Relaxed structures from a DFT study of rock-salt MgO with 2 Be for Mg in 16 formula units; one quasi-random cell, (001) film clamped to the lattice of VN

They can include metastable forms, forms that only their symmetry keeps from distorting, and reference structures, such as a clean host or a free molecule. Many lattices were held, and may come from another functional. Learned potentials proposed many of the starting structures, and made any amorphous part.

A crystal, started in the rock salt structure (2 Be, 14 Mg and 16 O atoms), loosely relaxed in PBEsol while clamped as a (001) film:
32
Lattice="4.1078 4.0533 4.2457 4.0546 4.0809 -4.2816 -4.1126 4.0857 -4.2864" pbc="T T T"
Mg -0.105 6.168 -6.442
O 1.985 6.28 -6.406
Be 2.219 7.905 -6.112
O 1.996 8.132 -4.478
O -2.067 4.217 -4.338
O -0.203 6.096 -4.261
Mg 1.987 6.101 -4.272
O 4.039 6.121 -4.294
Mg 4.065 4.124 -4.244
Be -1.849 5.76 -3.886
O -2.052 6.083 -2.296
O 4.043 4.075 -2.154
O 1.988 6.137 -2.199
Mg 4.079 6.081 -2.213
Mg 2.011 8.204 -2.173
O 4.06 8.169 -2.199
Mg 0.028 2.031 -2.109
Mg 2.004 4.049 -2.104
O -0.17 4.064 -2.133
Mg -0.031 6.125 -2.136
Mg 4.017 4.073 -0.074
O -0.011 6.136 -0.068
O 4.061 6.123 -0.08
Mg 6.105 6.108 -0.098
Mg 4.066 8.119 -0.067
O 6.084 8.159 -0.099
Mg 0.045 4.047 -0.001
O 2.02 4.161 -0.025
Mg 2.029 6.183 -0.029
O 6.111 6.107 1.93
Mg 2.047 4.085 2.041
O 4.08 4.076 2.074

A crystal, started in the rock salt structure (2 Be, 14 Mg and 16 O atoms), relaxed in PBEsol while clamped as a (001) film:
32
Lattice="4.0826 4.0546 4.245 4.0798 4.0796 -4.2808 -4.0873 4.0844 -4.2856" pbc="T T T"
O 2.039 6.294 -6.408
O 0.162 8.158 -6.419
Be 1.826 7.924 -6.119
O 2.031 8.145 -4.481
Mg 2.07 10.206 -4.389
Mg -4.022 4.145 -4.305
Mg 0.045 4.079 -4.26
O -1.992 4.228 -4.338
O -0.132 6.113 -4.266
Mg 2.072 6.116 -4.276
Be -1.771 5.768 -3.885
O 2.079 10.207 -2.36
O -1.991 6.093 -2.298
O 0.046 4.097 -2.162
Mg 4.144 6.13 -2.219
O 2.083 6.154 -2.202
Mg 2.077 8.218 -2.175
O 4.122 8.176 -2.211
Mg 4.051 10.183 -2.203
Mg 0.076 2.099 -2.112
Mg 2.086 4.064 -2.106
Mg 0.04 6.106 -2.139
Mg 0.08 4.063 -0.077
O 4.112 6.137 -0.084
O 0.039 6.154 -0.071
O 6.162 8.174 -0.105
O 0.034 2.053 -0.014
Mg 4.05 4.09 -0.001
O 2.079 4.179 -0.027
Mg 2.08 6.2 -0.032
Mg 2.074 4.1 2.038
O 4.117 4.1 2.082
